DFT results

With VASP (PBEsol with hybrid band edges), we obtain for 4H-SiC with aluminum doping of 10^18 cm⁻³ for a growth temperature of 1600 °C and an anion share of 1 (remark: in holes, at the solubility limit) a common logarithm of the doping limit per cubic centimetre of 17.01.
With r2SCAN+rVV10, we obtain for YInF$_6$ [P-6, hexagonal] an electron band mass of 0.65 m₀.
Calculations on a (111) slab of YMo$_2$ [Fd-3m, cubic] with PBE yield a surface energy per unit area of 1.9 J/m^2.
Calculations on Ru: the Ru(0001) surface with 1 C, 1 Ru and 3 H added, structure 17a3e7 with r2SCAN yield a relative energy (starting structure = 0) of -0.74 eV.
Calculations on PtB [P-3m1] with PBE yield a magnetic moment per atom of 0.0 Bohr magnetons per atom.
With RPBE, we obtain for the Cu$_3$Pt/Cu(111) slab strained by −2% and held at 150 °C a minimum exchange energy with the second layer of 0.13 eV and an energy of adsorption of CO on the surface of -1.10 eV.
With our DFT code (PBEsol), we obtain for Si: the Si(001) surface with 4 Cl added and 2 Si removed, structure 477715 a relative energy (starting structure = 0) of 0.12 eV.
With r2SCAN, we obtain for Sr$_2$PdAs$_2$ [Immm, orthorhombic] a ρ$_{calc}$ of 5.73 g/cc, a cohesion energy of 3.80 eV/atom and a N(E$_F$) of 0.236 per eV per atom.
Calculations on a (110) slab of B2 TiOs [Pm-3m, cubic] with r2SCAN (remark: on (110), with the saddle 0.63 eV below the gas) yield a kinetic barrier to dissociative adsorption of N$_2$ gas with the r2SCAN meta-GGA of 0.00 eV.
With r2SCAN (on a learned potential's structures, which DFT didn't relax again where its forces were small, with any size correction from that potential's own relaxations), we obtain for Be$_4$WO$_7$ [P6$_3$mc, hexagonal] (ion: Cu, by: interstitial, directions: 1) a Cu interstitial migration barrier of 2.78 eV.
Calculations on Dy5Pd2Cd [I4/mcm] with r2SCAN (remark: 4f moments left out; the magnetic order is undecided) yield a largest local moment of 0.04 μ_B, a saturation magnetization of 0.03 T, a spin polarization ratio at the Fermi energy (absolute value) of 3 % and an energy change from FM to the most stable non-FM ordering of 4 meV per magnetic atom.
With r2SCAN+rVV10, we obtain for Cs$_2$CaCl$_4$ [I4/mmm, tetragonal] a magnetic moment per atom of 0.0 Bohr magnetons per atom.
Calculations on Na$_2$SnS$_3$ [C2/c, monoclinic] with r2SCAN yield a mean atomic volume of 21 Å^3/atom.
With PBE, we obtain for a (105) slab of Ir$_2$AlB$_2$ [I4/mmm, tetragonal] a surface energy per unit area of 1.8 J/m^2.
With VASP (PBEsol with hybrid band edges), we obtain for Zn-doped InP (10^18.5 cm⁻³) grown at 480 °C with an anion share of 0.8 a log₁₀ of the free-hole density n$_h$ in cm⁻³ of 17.20, a log₁₀ of the charge carried by compensating defects in e per cm³ of 18.08 and a supersaturation of the dopant of 0.308 eV.
Calculations on rhombohedral CrCl$_3$ [R-3, rhombohedral] with r2SCAN+rVV10 yield an energy per unit area required to peel a layer from the bulk of 12.9 meV/Å².